Computed values

Hg3Te2S [Imm2] by hybrid DFT (HSE06) → computed band gap 0.00 eV
Be2SnSiAs4 [I-4], Mn_Si by r²SCAN, against HSE06's band edges → defect's donor level, below the conduction-band bottom 1.31 eV, defect's acceptor level, above the valence-band top 0.39 eV, defect's deepest level, from the nearer band edge 0.39 eV, peak of the defect's emission 0.75 eV, defect's classical barrier to capture 0.78 eV
NiZnGa [P4/nmm] by r²SCAN+rVV10 → volume 12.6 Å³ per atom
BiIn2GaS6 [P21/m], interstitial H by the study of a defect in DD-RSH-CAM (with r²SCAN+rVV10's lattice and size correction) → defect's acceptor level by DD-RSH-CAM, above the valence-band top 2.21 eV, defect's deepest level by DD-RSH-CAM, from the nearer band edge 0.81 eV, interstitial hydrogen's donor level below the conduction-band bottom, by DD-RSH-CAM 0.81 eV, formation energy of interstitial H⁺ at the valence-band top, from H2 gas, by DD-RSH-CAM -0.61 eV
In2Te2Se [Cc] by DFT (r2SCAN) → electronic permittivity by r2SCAN 8.08
14H-SiC [P3m1] by hybrid DFT (HSE06) → computed least direct gap 3.90 eV [experimental value: SiC (3C, F-43m): smallest direct gap 6.0 eV (298 K)]
γ′-Ni3Ga by DFT (r2SCAN) → bulk modulus 203 GPa
WMoSi4 (110) [P4/mmm] by RPBE → adsorption energy of whole N2 in RPBE -0.69 eV